First-principles data

| crystal | space group | case | theory | remark | result |
|---|---|---|---|---|---|
| Ge2Bi2S5 | P-3m1, No. 164 | P-3m1 order with 14% unlike pairs | r2SCAN+rVV10 | - | ρ_calc 5.650 g/cm^3; average nearest-neighbor distance ⟨dNN⟩ 2.649 Å; a-axis length 3.869 Å; cell length c 32.81 Å |
| Nb6GaBi | Pm-3, No. 200 | - | r²SCAN | - | ρ_calc 9.508 g/cm^3; average nearest-neighbor distance ⟨dNN⟩ 2.645 Å; a-axis length 5.266 Å; Bi-site bond length averaged over the 12 nearest neighbours 2.964 Å |
| ZrNbSi2P2 | P4mm, No. 99 | - | GGA-PBEsol | - | ρ_calc 5.324 g/cm^3; average nearest-neighbor distance ⟨dNN⟩ 2.567 Å; a-axis length 3.443 Å; cell length c 7.952 Å; P-site bond length averaged over the 9 nearest neighbours 2.777 Å |
| FeCoAl4O8 | F-43m, No. 216 | - | r²SCAN | not the ground state | ρ_calc 4.360 g/cm^3; average nearest-neighbor distance ⟨dNN⟩ 1.922 Å; a-axis length 8.114 Å; Fe-site bond length averaged over the 4 nearest neighbours 1.969 Å |
| Cd2Pb8Se3STe6 | Pm, No. 6 | - | r²SCAN | doubtful: the cells may differ in a second way, such as a distortion that only some of them made, so their differences needn't come from the stated change | ρ_calc 7.012 g/cm^3; average nearest-neighbor distance ⟨dNN⟩ 2.927 Å; a-axis length 7.546 Å; b lattice parameter 4.375 Å; cell length c 21.10 Å; angle between the a and c axes of the conventional cell 97.29 deg |
| Ta2TiVO8 | Cmmm, No. 65 | - | r²SCAN | - | ρ_calc 7.280 g/cm^3; average nearest-neighbor distance ⟨dNN⟩ 1.985 Å; a-axis length 6.573 Å; b lattice parameter 6.698 Å; cell length c 6.099 Å; Ta-site bond length averaged over the 6 nearest neighbours 1.993 Å |
| Au5Pt | P-62m, No. 189 | - | r²SCAN | - | ρ_calc 19.04 g/cm^3; average nearest-neighbor distance ⟨dNN⟩ 2.841 Å; a-axis length 4.960 Å; cell length c 4.828 Å; Au-site bond length averaged over the 12 nearest neighbours 2.897 Å |
| Ge2Te3 | P1, No. 1 | - | r²SCAN | - | ρ_calc 5.584 g/cm^3; average nearest-neighbor distance ⟨dNN⟩ 2.776 Å; a-axis length 6.359 Å; b lattice parameter 6.616 Å; cell length c 9.052 Å; mean first-shell distance at the Ge site 3.200 Å |